Calculations on the surface reaction Al(CH3)2Cl(a) → Al(CH3)Cl(a) + CH3(a) on Al-terminated Al3Ta(110) with Ta preadsorbed at 17.9 atoms nm⁻² (1.4 nm² surface supercell) with harmonic transition-state theory on rev-vdW-DF2 (remark: this method missed its lab check on clean surfaces' barriers; a bond is so stretched that an adsorbate may be little more than its pieces; an adsorbed state may be short-lived; it may split as it lands; no saddle, as the path falls straight to the products; may be too fast, as any rise to the separated fragments isn't counted; further bonds break past the saddle) yield a log10 of the forward rate constant in s⁻¹ (200 °C) of 12.5, a log10 of the forward rate constant in s⁻¹ (300 °C) of 12.5 and a log10 of the forward rate constant in s⁻¹ (400 °C) of 12.5. Calculations on the reaction Al(acac)(CH3)* → Al(CH3)* + acac* on Mo(111) (acac: acetylacetonate) with harmonic transition-state theory on optB88-vdW//rev-vdW-DF2 (remark: the same calculation in rev-vdW-DF2 missed its lab check on barriers) yield a log10 of the forward rate constant in s⁻¹ (200 °C) of -1.5, a log10 of the forward rate constant in s⁻¹ (300 °C) of 1.3, a log10 of the forward rate constant in s⁻¹ (400 °C) of 3.3 and a log10 of the backward rate constant in s⁻¹ (300 °C, per site at unit coverages) of 2.9. Calculations on the reaction CH3CH2OH* → CH3CHOH* + H* on Ru(0001) precovered with 1.9 (Cp) per nm² (1.59 nm² cell) with harmonic transition-state theory on r2SCAN+rVV10//rev-vdW-DF2 (remark: the same calculation in rev-vdW-DF2 missed its lab check on clean surfaces' barriers) yield a log10 of the forward rate constant in s⁻¹ (200 °C) of 6.4, a log10 of the forward rate constant in s⁻¹ (300 °C) of 7.5, a log10 of the forward rate constant in s⁻¹ (400 °C) of 8.2 and a log10 of the backward rate constant in s⁻¹ (300 °C, per site at unit coverages) of 5.4. With harmonic transition-state theory on RPBE//rev-vdW-DF2, we obtain for H transfer to the surface, BH2OC(CH3)(CHC(CH3)(O))* → BHOC(CH3)(CHC(CH3)(O))* + H*, on Ir(111) (remark: a lower, chelated state may have been missed; the barrier may be far too high, as the path may not begin at the reactant's lowest pose; an earlier saddle may be higher) a log10 of the forward rate constant in s⁻¹ (200 °C) of 10.5, a log10 of the forward rate constant in s⁻¹ (300 °C) of 11.0 and a log10 of the forward rate constant in s⁻¹ (400 °C) of 11.3.